First-principles data

GGA-PBEsol gives La2NSeF [C2/m] (remark: without LO-TO splitting) an ω$_{max}$(Γ) of 513 1/cm.

GGA-PBEsol predicts that Ni$_{2}$Ti$_{13}$ [#2] (remark: without LO-TO splitting) has an ω$_{max}$(Γ) of 282 1/cm.